DFT results

| Crystal | Case | Method | Remark | Result |
|---|---|---|---|---|
| As vacancy near the interface of Al₂O₃ on As-terminated In₀.₅Ga₀.₅As(001) | d = 9.7 Å from interface 1 on the In₀.₅Ga₀.₅As side, upper In₀.₅Ga₀.₅As (001) face with As termination contacting Al₂O₃, 2×Ga + 2×In coordination | HSE06 hybrid DFT | one site in one model; one charge is only metastable; this method missed its lab check | energy of the +3/+1 transition level relative to the valence-band edge of In₀.₅Ga₀.₅As -0.28 eV; depth of the (+3/+1) level below the In₀.₅Ga₀.₅As conduction band minimum 0.80 eV; Et − Ev (+3/+1), a-Al₂O₃ 3.78 eV; energy from the +3/+1 transition level up to the amorphous Al₂O₃ CBM 1.66 eV; energy of the +2/+1 transition level relative to the valence-band edge of In₀.₅Ga₀.₅As -0.58 eV; depth of the (+2/+1) level below the In₀.₅Ga₀.₅As conduction band minimum 1.10 eV |
| interstitial H atom near the interface of In₀.₅Ga₀.₅As strained in-plane to InP(001) | in InP, 1.1 Å from interface 1, +1 charge state attached to 1 P, -1 charge state attached to 2 In | HISS | one site in one model; a metastable level in HSE06; the same calculation in HSE06 missed its lab check | energy of the 0/-1 transition level relative to the valence-band edge of In₀.₅Ga₀.₅As 0.68 eV |